| Compound | Space group | Case | Functional | Remark | Result |
|---|---|---|---|---|---|
| MnCo<sub>2</sub>Ni | Pmm2, No. 25 | - | PBEsol | - | mean density of states in a window of roughly ±0.2 eV centred on E<sub>F</sub> 1.520 states/eV per atom; average v<sub>F</sub> 1.810 10⁵ m/s; spin polarization P close to the Fermi level 17.34 %; max. atomic spin moment m<sub>s</sub> 2.217 μB |
| TaN | P6<sub>3</sub>/mmc, No. 194 | (0001) in-plane biaxial strain of -3% | optB88-vdW | - | mean density of states in a window of roughly ±0.2 eV centred on E<sub>F</sub> 0.204 states/eV per atom; average v<sub>F</sub> 5.601 10⁵ m/s; strain-induced change in total energy 48.29 meV per atom; mean biaxial stress (tension positive) -25.76 GPa |
| Ta<sub>2</sub>WMoC<sub>4</sub> | Amm2, No. 38 | (010) in-plane biaxial strain of +1.5% | PBE | - | mean density of states in a window of roughly ±0.2 eV centred on E<sub>F</sub> 0.614 states/eV per atom |
| AuCu3-type LaTl<sub>3</sub> | - | - | LDA | - | mean density of states in a window of roughly ±0.2 eV centred on E<sub>F</sub> 0.469 states/eV per atom; average v<sub>F</sub> 7.165 10⁵ m/s; Voigt–Reuss–Hill shear modulus 24.71 GPa; Young's modulus E in the Hill approximation 65.03 GPa; elastic stiffness c11 85.75 GPa; elastic stiffness c12 45.47 GPa |
| zinc-blende Sn<sub>0.5</sub>Ge<sub>0.5</sub> | - | - | LAK | - | mean density of states in a window of roughly ±0.2 eV centred on E<sub>F</sub> 0.008 states/eV per atom |
| Au<sub>2</sub>AlSn | P-6m2, No. 187 | -2.25% strain applied along the [0001] axis | revPBE | - | mean density of states in a window of roughly ±0.2 eV centred on E<sub>F</sub> 0.299 states/eV per atom; average v<sub>F</sub> 10.54 10⁵ m/s; strain-induced change in total energy 2.757 meV per atom; uniaxial stress (tension positive) -2.193 GPa |
| LiNi<sub>3</sub>Cu<sub>3</sub>Ga | Amm2, No. 38 | at the lattice parameters of LiNi<sub>3</sub>Cu<sub>3</sub>Sn | r2SCAN+rVV10 | - | mean density of states in a window of roughly ±0.2 eV centred on E<sub>F</sub> 0.554 states/eV per atom |
| AuCu3-type YTl<sub>3</sub> | Pm-3m, No. 221 | - | WC | doubtful | mean density of states in a window of roughly ±0.2 eV centred on E<sub>F</sub> 0.451 states/eV per atom |
| NaTl | Fd-3m, No. 227 | (110) in-plane biaxial strain of +2% | PBE | - | mean density of states in a window of roughly ±0.2 eV centred on E<sub>F</sub> 0.442 states/eV per atom; average v<sub>F</sub> 6.429 10⁵ m/s; strain-induced change in total energy 2.469 meV per atom; mean biaxial stress (tension positive) 0.648 GPa |
| Hf3Zr4Sn | Pmm2 | - | PBE | - | mean density of states in a window of roughly ±0.2 eV centred on E<sub>F</sub> 0.970 states/eV per atom |
| HfGeS<sub>4</sub> | Cmmm, No. 65 | external pressure of 1 GPa | PBE | - | mean density of states in a window of roughly ±0.2 eV centred on E<sub>F</sub> 0.162 states/eV per atom |
| Ni<sub>3</sub>Cu<sub>3</sub>Sn<sub>2</sub> | Pmm2, No. 25 | under biaxial strain of +2.4% in the (001) plane, other dimensions fixed | PBE | - | mean density of states in a window of roughly ±0.2 eV centred on E<sub>F</sub> 0.529 states/eV per atom |
| SrAu<sub>5</sub> | P6/mmm, No. 191 | +1.5% strain applied along the [0001] axis | WC | - | mean density of states in a window of roughly ±0.2 eV centred on E<sub>F</sub> 0.319 states/eV per atom |
| InAuO | Cmme, No. 67 | external pressure of 3 GPa | PBE+D3(BJ) | - | mean density of states in a window of roughly ±0.2 eV centred on E<sub>F</sub> 0.083 states/eV per atom |
| Cu<sub>2</sub>Se | Cmcm, No. 63 | at the lattice parameters of Cu<sub>2</sub>S | PBE | - | mean density of states in a window of roughly ±0.2 eV centred on E<sub>F</sub> 0.067 states/eV per atom |
| AlBP<sub>2</sub> | P-3m1, No. 164 | external pressure of 6 GPa | PBE+D3(BJ) | - | mean density of states in a window of roughly ±0.2 eV centred on E<sub>F</sub> 0.282 states/eV per atom |